First-principles data

We ran DFT (r2SCAN) on CuZn2 in Cmcm and found that its reflectivity (450 nm) is 63 %, its reflectivity (550 nm) is 52 %, its reflectivity (633 nm) is 64 % and its reflectivity (650 nm) is 74 %.
We ran DFT (r2SCAN) on Ti6ON5 in C2/m and found that its reflectivity (450 nm) is 56 %, its reflectivity (550 nm) is 74 %, its reflectivity (633 nm) is 80 % and its reflectivity (650 nm) is 80 %.
We ran DFT (r2SCAN) on Zr12InSn3 in P4/mmm and found that its reflectivity (450 nm) is 54 %, its reflectivity (550 nm) is 50 %, its reflectivity (633 nm) is 53 % and its reflectivity (650 nm) is 55 %.
We ran DFT (r2SCAN) on Ti3PN in Cmcm and found that its reflectivity (450 nm) is 49 %, its reflectivity (550 nm) is 55 %, its reflectivity (633 nm) is 58 % and its reflectivity (650 nm) is 57 %.
When AgZn2Ga8 in C2/m is calculated with DFT (r2SCAN), the reflectivity (450 nm) is 76 %, the reflectivity (550 nm) is 75 %, the reflectivity (633 nm) is 76 % and the reflectivity (650 nm) is 76 %.
When Ni3Ga in I4/mmm is calculated with DFT (r2SCAN), the reflectivity (450 nm) is 57 %, the reflectivity (550 nm) is 65 %, the reflectivity (633 nm) is 68 % and the reflectivity (650 nm) is 68 %.
We ran DFT (r2SCAN) on Sr3Pd8Ag in R3m and found that its reflectivity (450 nm) is 48 %, its reflectivity (550 nm) is 53 %, its reflectivity (633 nm) is 57 % and its reflectivity (650 nm) is 58 %.
When Mg2Pd2InGa in Pmc2_1 is calculated with DFT (r2SCAN), the reflectivity (450 nm) is 57 %, the reflectivity (550 nm) is 60 %, the reflectivity (633 nm) is 65 % and the reflectivity (650 nm) is 66 %.